[r²SCAN+rVV10] Hf0.5Zr0.5O2 with the monoclinic P21/c structure and 6.25% cationic substitution by Ge, clamped to the polar phase's (001) plane at +1% biaxial strain, in its own lowest orientation, one quasi-random Hf15Zr15Ge2O64 cell: volume per cation site = 34.27 Å³, mean in-plane stress (positive if tensile) = -2.6 GPa
[r²SCAN+rVV10] HfO2 (polar orthorhombic Pca2₁) doped with Sr on 6.25% of the cation sublattice and charge-balanced by vacancies on 3.12% of O sites, (111) film at -2% biaxial strain, one quasi-random Hf30Sr2O62 cell: volume per cation site = 33.00 Å³, mean polar displacement of the anions from their fluorite sites = 0.279 Å, mean in-plane stress (positive if tensile) = -7.5 GPa
[r²SCAN+rVV10] wurtzite AlN with Mg on 8.33% of the cation sites and Hf on 8.33% of the cation sites, (0001) film at +3% biaxial strain, one quasi-random Al40Mg4Hf4N48 cell: volume per cation site = 22.49 Å³, c/a ratio = 1.491, mean internal parameter u = 0.3983, mean in-plane stress (positive if tensile) = 10.7 GPa
[r²SCAN+rVV10] Zn-V co-doped h-BN-like AlN (4.17% Zn, 2.08% V of cation sites), constrained to be planar, stress-free, one quasi-random Al45Zn2VN48 cell: volume per cation site = 19.56 Å³, c/a ratio = 1.265
[r²SCAN+rVV10] wurtzite GaN with Yb on 8.33% of the cation sites, stress-free, one quasi-random Ga44Yb4N48 cell, lowest unconstrained path found for polarization reversal in 48 formula units (remark: 4f levels left out): volume per cation site (at the transition state) = 23.98 Å³, c/a ratio (at the transition state) = 1.633, calculated band gap (at the transition state) = 2.17 eV
[r²SCAN+rVV10] polar orthorhombic (space group No. 29) Hf0.5Zr0.5O2 co-substituted with Al (6.25% of cation sites) and Sc (6.25% of cation sites) plus compensating O-site vacancies (3.12% of O sites), stress-free, one quasi-random Hf14Zr14Al2Sc2O62 cell, uniform polarization reversal with oxygen crossing the cation planes, through Pbcm (remark: a more distorted form of the stress-free polar phase is lower): volume per cation site (at the transition state) = 32.33 Å³, calculated band gap (at the transition state) = 3.57 eV
[r²SCAN+rVV10] antipolar orthorhombic Pbca HfO2 with a magnesium cation fraction of 3.12% and a compensating oxygen-vacancy concentration of 1.56% of O sites, clamped to the polar phase's (111) plane at -2% biaxial strain, in its own lowest orientation, one quasi-random Hf31MgO63 cell: volume per cation site = 32.26 Å³, mean in-plane stress (positive if tensile) = -7.3 GPa
[r²SCAN+rVV10] polar orthorhombic (space group No. 29) ZrO2 co-substituted with Gd (3.12% of cation sites) and Ga (3.12% of cation sites) plus compensating O-site vacancies (1.56% of O sites), stress-free, one quasi-random Zr30GdGaO63 cell, uniform polarization reversal with oxygen crossing the cation planes, through Pbcm (remark: 4f levels left out): volume per cation site (at the transition state) = 33.21 Å³, calculated band gap (at the transition state) = 3.85 eV
[r²SCAN+rVV10] wurtzite Al0.75Sc0.25N with La on 16.7% of the cation sites, stress-free, one quasi-random Al28Sc12La8N48 cell, lowest unconstrained path found for polarization reversal in 48 formula units: volume per cation site (at the transition state) = 26.12 Å³, c/a ratio (at the transition state) = 1.582, calculated band gap (at the transition state) = 2.40 eV
[r²SCAN+rVV10] tetragonal (P42/nmc) Hf0.5Zr0.5O2 with Ba on 6.25% of the cation sites and compensating vacancies on 3.12% of the O sites, clamped to the polar phase's (001) plane at -2% biaxial strain, in its own lowest orientation, one quasi-random Hf15Zr15Ba2O62 cell (remark: the tetragonal cell is distorted, and is tetragonal only on average): volume per cation site = 33.62 Å³, mean in-plane stress (positive if tensile) = -5.8 GPa
[r²SCAN+rVV10] ZrO2 (polar orthorhombic Pca2₁) doped with La on 6.25% of the cation sublattice and charge-balanced by vacancies on 1.56% of O sites, (001) film at 0% biaxial strain, one quasi-random Zr30La2O63 cell: volume per cation site = 34.57 Å³, mean polar displacement of the anions from their fluorite sites = 0.275 Å, mean in-plane stress (positive if tensile) = 0.0 GPa
[r²SCAN+rVV10] Gd-doped layered hexagonal AlN (33.3% of cation sites, layers held flat), clamped to the wurtzite phase's (0001) plane at +1% biaxial strain, one quasi-random Al32Gd16N48 cell: volume per cation site = 24.69 Å³, c/a ratio = 1.472, mean in-plane stress (positive if tensile) = -13.0 GPa
[r²SCAN+rVV10] tetragonal Hf0.5Zr0.5O2 in P42/nmc with Y at 6.25% of the cation sites, compensating O vacancies at 1.56% and non-compensating O vacancies at 1.56% of the O sites, stress-free, one quasi-random Hf15Zr15Y2O62 cell: volume per cation site = 33.33 Å³
[r²SCAN+rVV10] Hf0.5Zr0.5O2 (polar orthorhombic Pca2₁) doped with La on 6.25% of the cation sublattice and charge-balanced by vacancies on 1.56% of O sites, (001) film at +1% biaxial strain, one quasi-random Hf15Zr15La2O63 cell, uniform polarization reversal with the polar and spacer layers swapping roles: volume per cation site (at the transition state) = 34.95 Å³, calculated band gap (at the transition state) = 3.84 eV
[r²SCAN+rVV10] tetragonal (P42/nmc) phase of ZrO2 doped with Y on 6.25% of cation sites, with 1.56% of the O sites vacant for charge compensation, clamped to the polar phase's (111) plane at 0% biaxial strain, in its own lowest orientation, one quasi-random Zr30Y2O63 cell: volume per cation site = 33.81 Å³, mean in-plane stress (positive if tensile) = 0.6 GPa
[r²SCAN+rVV10] antipolar orthorhombic Pbca Hf0.5Zr0.5O2 with a cobalt cation fraction of 3.12% and a compensating oxygen-vacancy concentration of 1.56% of O sites, stress-free, one quasi-random Zr16Hf15CoO63 cell: volume per cation site = 33.27 Å³, net spin moment of the cell (from a start with parallel spins) = 3 μB
[r²SCAN+rVV10] wurtzite ZnO with Cd on 4.17% of the cation sites, stress-free, one quasi-random Zn46Cd2O48 cell, uniform polarization reversal through the layered hexagonal structure: volume per cation site (at the transition state) = 22.72 Å³, c/a ratio (at the transition state) = 1.303, calculated band gap (at the transition state) = 1.36 eV
[r²SCAN+rVV10] ZrO2 (polar orthorhombic Pca2₁) doped with Ga on 6.25% of the cation sublattice and charge-balanced by vacancies on 1.56% of O sites, stress-free, one quasi-random Zr30Ga2O63 cell, lowest unconstrained path found for polarization reversal in 32 formula units: volume per cation site (at the transition state) = 33.88 Å³, calculated band gap (at the transition state) = 3.99 eV
[r²SCAN+rVV10] La-doped zinc-blende Al0.83Sc0.17N (2.08% of cations replaced), stress-free, one quasi-random Al39Sc8LaN48 cell: volume per cation site = 22.37 Å³
[r²SCAN+rVV10] wurtzite Ga0.75Sc0.25N with 4.17% In on the cation sublattice, stress-free, one quasi-random Ga34Sc12In2N48 cell: volume per cation site = 24.31 Å³, c/a ratio = 1.590, mean internal parameter u = 0.3834
[r²SCAN+rVV10] non-polar orthorhombic (Pbcn) Hf0.5Zr0.5O2 with Pb on 3.12% of the cation sites and compensating vacancies on 1.56% of the O sites, stress-free, one quasi-random Zr16Hf15PbO63 cell: volume per cation site = 36.60 Å³
[r²SCAN+rVV10] wurtzite GaN with 16.7% Gd on the cation sublattice, (0001) film at +3% biaxial strain, one quasi-random Ga40Gd8N48 cell, lowest unconstrained path found for polarization reversal in 48 formula units (remark: 4f levels left out): volume per cation site (at the transition state) = 25.79 Å³, c/a ratio (at the transition state) = 1.530, calculated band gap (at the transition state) = 1.69 eV
[r²SCAN+rVV10] wurtzite Al0.83Sc0.17N with Gd on 12.5% of the cation sites, stress-free, one quasi-random Al34Sc8Gd6N48 cell, uniform polarization reversal through the layered hexagonal structure (remark: 4f levels left out): volume per cation site (at the transition state) = 22.65 Å³, c/a ratio (at the transition state) = 1.273, calculated band gap (at the transition state) = 1.93 eV
[r²SCAN+rVV10] antipolar orthorhombic (Pbca) HfO2 with Y on 3.12% of the cation sites and Nb on 3.12% of the cation sites, stress-free, one quasi-random Hf30YNbO64 cell: volume per cation site = 32.98 Å³
[r²SCAN+rVV10] wurtzite GaN with 16.7% B on the cation sublattice, (0001) film at -2% biaxial strain, one quasi-random Ga40B8N48 cell, uniform polarization reversal through the layered hexagonal structure: volume per cation site (at the transition state) = 22.38 Å³, c/a ratio (at the transition state) = 1.898, calculated band gap (at the transition state) = 2.46 eV
[r²SCAN+rVV10] wurtzite Al0.75Sc0.25N with Y on 8.33% of the cation sites, (0001) film at +1% biaxial strain, one quasi-random Al32Sc12Y4N48 cell, lowest unconstrained path found for polarization reversal in 48 formula units: volume per cation site (at the transition state) = 23.78 Å³, c/a ratio (at the transition state) = 1.506, calculated band gap (at the transition state) = 3.04 eV
[r²SCAN+rVV10] wurtzite-type ZnO containing Sc at 4.17% of cation sites and charge-balancing cation vacancies at 2.08% of cation sites, stress-free, one quasi-random Zn45Sc2O48 cell: volume per cation site = 23.47 Å³, c/a ratio = 1.587, mean internal parameter u = 0.3853
[r²SCAN+rVV10] wurtzite-type AlN containing Ge at 12.5% of cation sites and charge-balancing cation vacancies at 4.17% of cation sites, stress-free, one quasi-random Al40Ge6N48 cell, uniform polarization reversal through the layered hexagonal structure: volume per cation site (at the transition state) = 19.58 Å³, c/a ratio (at the transition state) = 1.274, calculated band gap (at the transition state) = 3.00 eV
[r²SCAN+rVV10] tetragonal (P42/nmc) phase of Hf0.5Zr0.5O2 doped with Er on 6.25% of cation sites, with 1.56% of the O sites vacant for charge compensation, clamped to the polar phase's (001) plane at -2% biaxial strain, in its own lowest orientation, one quasi-random Hf15Zr15Er2O63 cell: volume per cation site = 32.72 Å³, mean in-plane stress (positive if tensile) = -7.0 GPa
[r²SCAN+rVV10] polar orthorhombic (space group No. 29) HfO2 co-substituted with Gd (12.5% of cation sites) and Ge (6.25% of cation sites) plus compensating O-site vacancies (3.12% of O sites), stress-free, one quasi-random Hf26Gd4Ge2O62 cell, lowest unconstrained path found for polarization reversal in 32 formula units (remark: 4f levels left out): volume per cation site (at the transition state) = 33.79 Å³, calculated band gap (at the transition state) = 3.69 eV
[r²SCAN+rVV10] Ga,Ta-codoped polar orthorhombic HfO2 (Pca2₁) with 12.5% Ga and 12.5% Ta on the cation sites, stress-free, one quasi-random Hf24Ga4Ta4O64 cell: volume per cation site = 32.62 Å³, mean polar displacement of the anions from their fluorite sites = 0.237 Å
[r²SCAN+rVV10] wurtzite ZnO with Li on 4.17% of the cation sites and Al on 4.17% of the cation sites, stress-free, one quasi-random Zn44Li2Al2O48 cell: volume per cation site = 23.13 Å³, c/a ratio = 1.609, mean internal parameter u = 0.3800